First-principles data

1. C24H16Cu2FeI4N8 (space group P-1, #2): r2SCAN+rVV10 electron effective mass along [001] 1.1 m0, electron effective mass along a direction 16° from [1−10] 7.4 m0, electron effective mass along a direction 20° from [110] 13 m0
2. FeSe2O5 (space group C2/c, #15): r2SCAN+U effective electron mass at 16° to the c direction 2.5 m0, electron effective mass along b 6.9 m0, conduction-band effective mass 16° off the bc-plane normal 7.7 m0
3. NiV2O6·4H2O (space group C2/c, #15): r2SCAN+U electron effective mass along [001] 3.8 m0, electron effective mass along b 29 m0, conduction-band effective mass along the bc-plane normal 34 m0
4. Co2HAsO6 (space group P1, #1): r2SCAN+U electron effective mass along a direction 17° from [11−1] 16 m0, electron effective mass along a direction 26° from [101] 23 m0
5. Sr3CoScO6 (space group R-3c, #167): r2SCAN+U effective mass of electrons in the (001) plane 10 m0, electron effective mass along [001] 7.6 m0
6. Ca4Al6WO16 (space group I-4): r2SCAN effective mass of electrons in the (001) plane 0.56 m0, electron effective mass along [001] 0.55 m0
7. RbHgI (space group P4/nmm, #129): r2SCAN+rVV10 effective mass of electrons in the (001) plane 0.33 m0, electron effective mass along [001] 0.75 m0
8. K2Rh2NpSe6 (space group C2/m, #12): r2SCAN+rVV10 electron effective mass along b 1.5 m0, effective electron mass at 14° to the c direction 2.4 m0, conduction-band effective mass 14° off the bc-plane normal 3.6 m0
9. Li2PbUBr8 (space group P-1, #2): r2SCAN+U effective electron mass at 3° to the c direction 13 m0
10. Ga4CO4 (space group Cmc21, #36): r2SCAN electron effective mass along [001] 0.29 m0, electron effective mass along the a axis 0.29 m0, electron effective mass along b 0.30 m0
11. BiTiBO5 (space group C2/c): r2SCAN effective electron mass at 2° to the c direction 0.81 m0, conduction-band effective mass 2° off the bc-plane normal 12 m0, electron effective mass along b 18 m0
12. BiCuO3 (space group P21/c, #14): r2SCAN conduction-band effective mass 2° off the bc-plane normal 1.1 m0, electron effective mass along b 2.4 m0, effective electron mass at 2° to the c direction 3.3 m0
13. C26H36NiO4P2 (space group P-1, #2): r2SCAN+rVV10 electron effective mass along a direction 9° from [10−1] 2.7 m0, electron effective mass along a direction 3° from [101] 3.9 m0, electron effective mass m* along a direction tilted 5° from the reciprocal axis b* 20 m0
14. C4H7KO6 (space group Cc, #9): r2SCAN+rVV10 effective electron mass at 14° to the c direction 2.7 m0, electron effective mass along b 4.0 m0, conduction-band effective mass 14° off the bc-plane normal 8.2 m0
15. C3H5N13O2 (space group C2/c, #15): r2SCAN+rVV10 electron effective mass along the a axis 3.7 m0, electron effective mass along b 5.3 m0
16. AgBiVO5 (space group P-1): r2SCAN electron effective mass in a direction tilted 3 degrees from the a axis 5.2 m0, effective electron mass along a direction 7° from [010] 32 m0